First-principles data

| compound | space group | functional | formation energy per atom [eV per atom] | experiment |
|---|---|---|---|---|
| Cr2MnCN2 | P3m1 | GGA-PBE | -0.28 | - |
| BaLi3F5 | R3m | r²SCAN | -3.46 | - |
| Au2CoTi2 | I4/mmm | r²SCAN | -0.42 | - |
| VFe2LiS4 | Fmm2 | r²SCAN+rVV10 | -0.90 | - |
| CsGaGeTe4 | C2 | r²SCAN+rVV10 | -0.52 | - |
| HClO | P212121 | r²SCAN+D4 | -0.42 | - |
| CuAgS | P213 | r²SCAN | -0.13 | - |
| Ag2CsSb | I41/amd | r²SCAN | -0.19 | - |
| NaB5C | P4/nmm | GGA-PBE | -0.15 | - |
| TcMnOBr4 | P2/m | r²SCAN+U+rVV10 | -1.05 | - |
| K2Ni3S2 | R-3m | r²SCAN | -0.59 | - |
| GaInLiNaTe4 | I-4 | r²SCAN+rVV10 | -0.70 | - |
| SrRbSb | P4/nmm | GGA-PBE | -0.78 | - |
| AlPt4Sc | I4/mmm | r²SCAN | -1.09 | - |
| KSCN | Cm | r²SCAN | -0.49 | KSCN (Pbcm): formation enthalpy = -200.2 kJ/mol (298 K) |
| AlZr2Si | I41md | r²SCAN | -0.78 | - |
| HfSb | P213 | r²SCAN | -0.61 | - |
| ZnRhSm2 | Fm-3m | GGA-PBE | -0.51 | - |
| ZrNBr | P213 | r²SCAN+rVV10 | -1.55 | - |
| Ca3CuO2F4 | P4/mmm | r²SCAN | -3.35 | - |
| Zr2Pt2In | P42/mnm | r²SCAN | -1.06 | - |
| cubic perovskite PbGeO3 | - | r²SCAN | -1.47 | - |
| Li2AgP | P63/mmc | r²SCAN+rVV10 | -0.53 | - |
| Be2Mn2CsAs3 | R-3m | r²SCAN+rVV10 | -0.39 | - |